Computed values

Q: What does DD-r2SCAN give for a nearest-neighbor O_As–Hᵢ pair in zinc-blende gallium monoarsenide (N↑ − N↓ equivalent to 0 μB at q = +2 and 1 μB at q = +1) (remark: one charge is never the lowest (negative U); one vibration describes it poorly; such values missed their lab check)?
A: The mean number of phonons emitted (Huang–Rhys factor) on relaxing in charge state +2 from the charge +1 geometry is 22, the accepting-mode phonon energy ħΩ for charge state +2, along the +2/+1 configuration coordinate is 24 meV, the mean number of phonons emitted (Huang–Rhys factor) on relaxing in charge state +1 from the charge +2 geometry is 22, the accepting-mode phonon energy ħΩ for charge state +1, along the +2/+1 configuration coordinate is 26 meV and the spectral width of the emission at T = 0 K (e⁻ capture, initial q = +2) is 0.11 eV.

Task: estimate the PBEsol ΔSCF on r2SCAN+rVV10 geometries result for a surface Ge atom (bonded to 3 Ge, and to F of the adsorbate; 0.7 Å below the adsorbate-free surface's top heavy atom) beside intact adsorbed WF6 on clean Ge(100)-p(2×2) with buckled dimers (surface coverage 0.78 nm⁻²) (remark: its lab check passed, but had no case like this; partly dissociated, with a bond stretched by over 18%; a 3p hole stands in for the 3d one).
Answer: Ge 3d5/2 core-level binding energy (CLBE, from the surface's pre-adsorption vacuum level, aligned to one measured peak) 34.23 eV and Ge 3d5/2 core-level shift with respect to the substrate line 0.40 eV

Task: estimate the PBEsol result for antipolar orthorhombic Pbca HfO₂ with an uncompensated oxygen-vacancy concentration of 1.56% of O sites (lattice-matched to the (001) plane of the polar phase at 0% biaxial strain, in its own lowest-energy orientation, Hf₃₂O₆₃ supercell) (remark: not checked against measurements).
Answer: calculated bandgap energy (counting any defect levels) 1.68 eV

Task: estimate the PBEsol ΔSCF on r2SCAN geometries result for In on Hf's site next to Mg on Hf's site in monoclinic HfO2 [P21/c] (charge -1, atom: In with 6 O at 2.09 to 2.32 Å, part of the defect) (remark: such values missed their lab check, which had only other elements).
Answer: In 3d core-level binding energy shift relative to substitutional In on the Hf site in charge state -1 0.27 eV

Q: What does PBEsol give for S diffusion along the Σ7(321)[-111] STGB in fcc Rh (remark: the same calculation in r2SCAN missed its lab check)?
A: The segregation energy relative to the most stable site in bulk Rh (negative = favourable) is -1.66 eV.

Task: estimate the ωB97M-V//ωB97X-D3(BJ) result for the reactant complex of the gas-phase ligand exchange MoCp(CO)2(NO) + Al(CH3)3 → Mo(CH3)(CO)2(NO) + Al(CH3)2Cp (singlet) (remark: not checked against measurements).
Answer: H(298 K) − ΣH(free reactants, 298 K) -57.5 kJ mol⁻¹

Q: What does HSE06 ΔSCF give for an O atom (bonded to 1 H at 0.96 Å and 2 Ga at 1.86 to 1.99 Å; bonded to the added H; 3.7 Å into the amorphous InGa3Zn2O8 from the interface) at an O vacancy with added H (charge +3; 4.2 Å into the amorphous InGa3Zn2O8 from the interface) in a stack of amorphous HfO₂ film on amorphous InGa₃Zn₂O₈ (remark: atoms' shifts narrowly missed their lab check; one small model of the interface; includes a wider rearrangement of the stack; atoms move off their sites; the passivant doesn't stay bonded at the defect)?
A: The O 1s core-level shift with respect to the mean binding energy in the interior of a-InGa₃Zn₂O₈ without the defect is 2.08 eV.

Q: What does r2SCAN+rVV10 give for Hf₀.₅Zr₀.₅O₂ + 12.5 at.% Al (cation basis), orthorhombic Pbca, antipolar, with 3.12% of O sites empty to balance the dopant charge (epitaxially strained to the (001) plane of the polar phase at 0% biaxial strain, in its own lowest-energy orientation, single Hf₁₄Zr₁₄Al₄O₆₂ SQS)?
A: The effective CN of Al is 5.2, the average bond length of Al is 1.935 Å, the effective CN of Hf is 6.5, the average bond length of Hf is 2.119 Å, the effective CN of Zr is 6.7 and the average bond length of Zr is 2.145 Å.

Task: estimate the ωB97X-D3(BJ) result for gaseous W(CO)5(CNMe)⁻ (doublet, in loosely held pieces, anion of: pentacarbonyl(methyl isocyanide)tungsten).
Answer: minimum W-C distance 1.951 Å

Task: estimate the r2SCAN + transition-state theory result for interstitial H in amorphous In-Mg oxide (In:Mg = 5:1) (145-atom sample no. 6) (remark: a learned potential made the glass; the activation energy is too high, to judge by measurements on In-Ga-Zn oxides).
Answer: log D (base 10, D in cm²/s) for the +1 charge state at 100 °C -22.2, log D (base 10, D in cm²/s) for the +1 charge state at 200 °C -17.9, log D (base 10, D in cm²/s) for the +1 charge state at 300 °C -15.0 and log D (base 10, D in cm²/s) for the +1 charge state at 400 °C -13.0

Q: What does r2SCAN+rVV10 give for CF₂ adsorbed on a hydroxylated MgO(111) surface with a bridging OH density of 13.1 nm⁻² (adsorbed without dissociation, 1.09/nm²) (remark: at best metastable, as a reacted form is lower in r2SCAN+rVV10)?
A: The shortest bond length between an C atom of the adsorbate and an O atom of the surface is 1.49 Å, the length of the shortest O-H···F H-bond, measured from the surface H atom to the acceptor is 2.19 Å and the largest change in C-F bond length on adsorption is 0.114 Å.

Q: What does r2SCAN give for Si on Sb's site next to Te on Sb's site in zinc-blende GaSb [F-43m] (charge 0, Cs symmetry)?
A: The average Si–Ga bond length (4 bonds of the defect Si, 64-site supercell, single k-point) is 2.428 Å and the net spin magnetic moment is 0 Bohr magnetons.

Task: estimate the RPBE result for O diffusion along the Σ9 (111)/(-1-15)[1-10] asymmetric tilt grain boundary in fcc Cu (remark: the same calculation in r2SCAN missed its lab check).
Answer: diffusion barrier of interstitial O along [1-10] 0.20 eV and diffusion barrier of interstitial O along [11-2] 1.28 eV

Task: estimate the B3LYP-D4/C-PCM with no outer waters result for [HfF₄(H₂O)₄] in water (dodecahedral, S = 0).
Answer: d(O–H) of the most positively charged hydrogen 0.971 Å, zero point energy E_ZP 278.4 kJ mol⁻¹ and Hf coordination number 8

Q: What does HSE06 ΔSCF on r2SCAN+rVV10 geometries give for a C atom (bonded to H, 2 C and Hf; one of 5 alike) of intact adsorbed HfCp(NMe2)3 on F–Si(100)(2×1) with one Si–F bond per dimer atom (surface coverage 0.85 nm⁻²) (remark: not checked against measurements; partly dissociated, with a bond stretched by over 18%; at best metastable, as a reacted form is lower)?
A: The C 1s ΔBE relative to C bound to H, 2 C and Hf in gaseous CpHf[N(CH3)2]3 is 0.64 eV.

Task: estimate the optB86b-vdW on r2SCAN geometries result for Inᵢ in tungsten hemicarbide (W₂C) [P-31m, no. 162] (remark: not checked against measurements).
Answer: In defect formation energy (reference: elemental bulk In) 7.56 eV

Q: What does rev-vdW-DF2 with HSE06 band edges give for Ca_Ge in Ge₄SSe₃ [P-1, no. 2] (ordered alloy, 2i site coordinated by 1 S and 2 Se, average bond length 2.53 Å, elemental reservoirs) (remark: not converged with the cell's size; not checked against measurements)?
A: The E_form (E_F at midgap) is -3.09 eV and the most stable charge state with the Fermi level at midgap is 0.00 e.

Q: What does r2SCAN+rVV10//rev-vdW-DF2 give for Al(C₂H₅)₃ on Al-terminated θ-CuAl₂(001) at an hfac precoverage of 2.2 per nm² (1.83 nm² cell, hfac: hexafluoroacetylacetonate) (remark: the same calculation in rev-vdW-DF2 missed its lab check on clean surfaces; the layer rearranges into a lower form than its reference; the search may have missed a lower arrangement of the layer)?
A: The adsorption energy E_ads (negative = bound) is -0.76 eV.

Q: What does r2SCAN ΔSCF on HSE06 geometries give for an O atom (bonded to 1 Si at 1.62 Å and 1 Hf at 1.97 Å with an angle of 105°; 3.2 Å from the defect's centre; 0.4 Å into the amorphous SiO2 from the interface) at an O vacancy with 2 Al in place of 2 Hf beside it (charge -2; 1.3 Å into the monoclinic HfO2 from the interface) in a stack of monoclinic-phase (001) HfO₂ on top of a-SiO₂ (remark: atoms' shifts narrowly missed their lab check; one small model of the interface; includes a wider rearrangement of the stack; includes this model's interface dipole)?
A: The O 1s BE shift vs. the mean BE inside defect-free m-HfO₂ is -1.16 eV.

Task: estimate the detailed balance with unit sticking on r2SCAN+rVV10//rev-vdW-DF2 result for PF₃ adsorbed on the Al/Ru termination of RuAl(110) (remark: the same calculation in rev-vdW-DF2 missed its lab check on binding energies; the slab's lower magnetic state isn't used).
Answer: log₁₀ of the desorption rate coefficient in s⁻¹ at 200 °C -8.3, log₁₀ of the desorption rate coefficient in s⁻¹ at 300 °C -4.0 and log₁₀ of the desorption rate coefficient in s⁻¹ at 400 °C -1.0

Q: What does HSE06 on r2SCAN+rVV10 geometries give for Sr/Mo co-substituted Pca2₁ ZrO₂ (Sr on 6.25% of cation sites, Mo on 6.25% of cation sites) (stress-free, single Zr₂₈Sr₂Mo₂O₆₄ special quasirandom structure, lowest-barrier path found without constraints for polarization reversal in 32 formula units)?
A: The calculated bandgap energy (at the transition state) is 3.36 eV.

Q: What does binary-encounter-Bethe (BEB) theory on G0W0 levels//ωB97X-D3(BJ) give for gaseous AlH2Br (name: bromodihydridoaluminium) (remark: not checked against measurements)?
A: The electron energy at the ionization cross section maximum is 57 eV.

Task: estimate the r2SCAN result for a Ga atom (bonded to 4 O; 2.89 Å from the defect) at an O vacancy holding one H (charge -1; as H on metal; the missing O was bonded to 1 Ga and 3 Zn; nearest metals Zn at 1.6 Å, Zn at 1.8 Å, Ga at 1.9 Å, Zn at 2.0 Å and In at 3.4 Å) in amorphous InGaZnO₄ (a-InGaZnO₄) (remark: not checked against measurements; a learned potential made the glass; metals trap two of the electrons, and in HSE06 such forms are almost never as stable as charge +1; without the cell's charged background, about 0.2 eV higher per unit of positive charge; with the core hole its sign may differ).
Answer: initial-state Ga 1s core-level binding energy shift relative to the Ga average in the defect-free film 0.10 eV and Ga 1s BE shift (initial state only, same atom, defective minus pristine) -0.11 eV

Q: What does ωB97M-V/SMD//B3LYP-D4 give for Ga–P oxidation by Cl₂(aq) in GaP modeled as the Ga(OH)₂(H₂O)-PH₂ cluster (extra explicit H2O: 3, etchant: 1 mol/L, reaction type: multistep oxidation) (remark: this method missed its lab check; no saddle was found, so a constrained structure stands in for it; includes the metal's uptake of water; the metal may hold too few waters)?
A: The free energy of TS1 with respect to the isolated reactants, P-Cl bond formation plus Cl-Cl rupture, 25 °C is 0.5 kJ mol⁻¹.

Task: estimate the PBEsol on r2SCAN geometries result for Re_W substitutional defect in amorphous W₃₉Si₂₃N₃₈ (avg. over sites) (remark: not checked against measurements; a learned potential made the glass).
Answer: substitution energy relative to bulk Re and bulk W 0.40 eV

Q: What does ωB97M-V/SMD//B3LYP-D4 give for the first activated complex formed as H₃PO₄ splits the silicon–oxygen bond of Si(OSiH₃)(OH)₂-OSiH₃ (a cluster mimicking SiO₂) in aqueous solution (2 further explicit waters, etchant at 1 mol/L, associative path; at this point: Si-O forms)?
A: The WBI of the Si–O bond to the leaving group is 0.65, the IAO partial charge of the central Si is 1.90 e, the IAO partial charge of the leaving oxygen atom is -1.03 e and the forming-bond Si–O Wiberg index is 0.24.

Task: estimate the one-shot HSE06 on r2SCAN+rVV10 orbitals and geometries result for an isolated slab with 6 metal-atom layers built from bulk ferroelectric Pca21 ZrO₂ in the (001) orientation (P along c, 1×2 supercell, 2 × (OH⁻ on the P+ face, H⁺ on the P− face), 1 Ta_Zr and 1 N_O per 53 Å² cell, dopants in the central layers) (remark: not checked against measurements).
Answer: doping energy with monoclinic TaON as Ta reservoir and monoclinic ZrO₂ as product phase 0.490 eV per Ta

Task: estimate the r2SCAN result for CdSe [F-43m] (in shear on (111) along [11-2], other stresses relaxed).
Answer: elastic strain energy per atom at a shear strain of 42% 99.9 meV atom⁻¹, elastic strain energy per atom at a shear strain of 45.5% 112.4 meV atom⁻¹, elastic strain energy per atom at a shear strain of 47.2% 118.4 meV atom⁻¹ and elastic strain energy per atom at a shear strain of 49% 124.1 meV atom⁻¹

Q: What does r2SCAN ΔSCF give for a nearest-neighbor Hf_Si–V_N pair in beta-trisilicon tetranitride (charge -1, on the N site with 3 Si at 1.73 Å, atom: Hf with 4 N at 2.05 to 2.79 Å and 2 Si at 2.55 to 2.63 Å, part of the defect) (remark: such values missed their lab check, which had only other elements; the frozen core may make Hf's shifts 10 to 20% too large)?
A: The Hf 4f core-level binding energy shift relative to substitutional Hf on the Si site in charge state 0 is -1.35 eV, the initial-state contribution to the Hf 4f core-level shift relative to substitutional Hf on the Si site in charge state 0 is -0.98 eV and the Hf 4f XPS shift due to final-state effects (referenced to hafnium substituting for silicon in the 0 charge state) is -0.37 eV.

Q: What does HSE06-D3(BJ)//r2SCAN+rVV10 give for the etch step HBr(g) → Br (on 1 Zr) + H (on 1 O), with the surface's Zr-F and Zr-F formed, and O-Zr and Zr-F parted (HBr splitting its H-Br bond, starting over Zr and O) on fluorinated monoclinic ZrO2(-111), with 18.0 F per nm² (1.33 nm² cell) (remark: the saddle covers only a later part of the step; the surface is metastable, as it has a lower form)?
A: The calculated thin-slab bandgap (transition state, surface states included) is 4.37 eV.

Task: estimate the HSE06 result for Taᵢ in rock-salt lead monoselenide (remark: a lower state may be missing; spin-orbit coupling matters here, and is left out; less sure for a partly filled d or f shell; an unsure finite-size correction; this method missed its lab check).
Answer: trap level E_t − E_v (5+/4+) 0.54 eV and trap depth E_c − E_t (5+/4+) 0.18 eV

Q: What does PBE0-D3(BJ)//ωB97X-D3(BJ) give for the gas-phase dissociative ionization e⁻ + Ni(allyl)(hfac) → Ni(hfac) + allyl⁺ + 2 e⁻ (hfac: hexafluoroacetylacetonato) (remark: not checked against measurements)?
A: The thermodynamic threshold (T = 0 K) is 10.56 eV.